Calculated properties

DFT (r2SCAN) run on LiRh2Y3 [P-3m1] finished: formation energy = -0.62 eV per atom
DFT (r2SCAN) run on Nb6RhSn [Pm-3] finished: density of states at the Fermi energy = 1.42 per eV per atom
DFT (r2SCAN) run on Cu4Si2Y3 [P-62m] finished: ρ × λ (worst axis) = 21.3 ×10⁻¹⁶ Ω m²
DFT (r2SCAN) run on Ir2Rh [I4/mmm] finished: formation energy = -0.02 eV per atom
r2SCAN+rVV10 shifted to the HSE06 gap run on ordered Rb0.5K0.5NaSe [P4mm] finished: n⊥c (λ = 589 nm) = 2.01, RI at 589 nm (along c) = 2.04
r2SCAN+rVV10 run on AuLuS2 [P63/mmc] finished: electron effective mass for density of states calculations = 1.9 m₀, conduction band effective density of states Nc at 300 K = 6.6e+19 per cm³, CB1–CB2 separation = 0.56 eV, effective mass (holes) = 0.54 m₀, density-of-states mass md* for holes = 0.86 m₀, Nv at 300 K = 2e+19 per cm³
DFT (r2SCAN) run on AuCa2Ge3Pt4 [P-4m2] finished: principal component of the electric field gradient at the calcium site = 1.60 ×10²¹ V/m², Ca-site field-gradient asymmetry parameter = 0.05, absolute value of eQV_zz/h at the calcium nucleus = 1.58 MHz, highest NQR transition frequency for Ca = 0.338 MHz
r2SCAN+rVV10 shifted to the HSE06 gap run on C17H13NO4 [P21] finished: refractive index n (λ → ∞) = 1.87, electronic dielectric constant = 3.50, 589 nm refractive index = 1.96, birefringence Δn at long wavelengths = 0.417, birefringence at a wavelength of 589 nm = 0.511, Vd = 11